- La3AlVS7 [P63, #173], T = 600 K: r²SCAN cubic forces at classical thermal displacements percent of harmonic 25, four phonon percent of heat carrying phonons scattering 7, tunnelling percent of conductivity 20
- LiAsF6·3H2O [P63mc, #186]: r2SCAN+rVV10 highest mode slope 9.0 cm-1/GPa, highest mode Gruneisen parameter 0.05, least Gruneisen parameter of modes from 50 cm-1 -1.28, bulk modulus 23 GPa
- BaCaZnP2 [Cmc21, #36]: r2SCAN+rVV10 and r2SCAN (remark: signs depend on the cell's orientation) piezoelectric strain coefficient (d15) 4.6 pC/N, piezoelectric strain coefficient (d24) 13.5 pC/N, piezoelectric strain coefficient (d31) 2.6 pC/N, piezoelectric strain coefficient (d32) 13.9 pC/N, piezoelectric strain coefficient (d33) -24.0 pC/N
- LiReO2F4 [P-421m, #113]: r2SCAN+rVV10 calculated least direct gap 3.77 eV, calculated band gap with spin-orbit coupling 3.65 eV
- ditantalum nitride [P-31m, #162]: r²SCAN mean linear thermal expansion (100 K) 2.8 ppm/K, mean linear thermal expansion (200 K) 4.2 ppm/K, mean linear thermal expansion (300 K) 5.1 ppm/K, mean linear thermal expansion (400 K) 5.5 ppm/K, mean linear thermal expansion (500 K) 5.8 ppm/K, mean linear thermal expansion (700 K) 6.0 ppm/K [experimental value: Ta2N (phase not stated): linear thermal expansion coefficient = 5.2 10⁻⁶/K (300 to 1273 K)]
- Hg2SnSiP4 [I-4, #82], holes: r2SCAN + spin-orbit coupling (remark: The undoped crystal's own electrons and holes change the coefficient by 10 μV/K or more up to 10¹⁸ per cm³ at 900 K, and the second set's often at heavier doping and lower temperature too. Those values hang on the gap, and on giving electrons and holes the same relaxation time. r2SCAN usually makes a gap too narrow. HSE06 gives these bands a gap of 1.17 eV) Seebeck coefficient at 900 K (doping 1e+18 per cm³) 460 μV/K, Seebeck coefficient at 900 K (doping 1e+19 per cm³) 509 μV/K, Seebeck coefficient at 900 K (doping 1e+20 per cm³) 318 μV/K, Seebeck coefficient at 900 K (doping 1e+21 per cm³) 143 μV/K
- SrIr2In2 [I4/mmm, #139]: r²SCAN phonon energy below which half of the resistivity at 77 K lies 8.3 meV
- Mg2GaVO6 [R3]: r²SCAN highest phonon frequency 825 cm-1, highest longitudinal phonon frequency at gamma 825 cm-1, mean phonon frequency 400 cm-1, Debye temperature of the mean phonon frequency 767 K, widest phonon gap 26 cm-1, zero point energy 74.4 meV/atom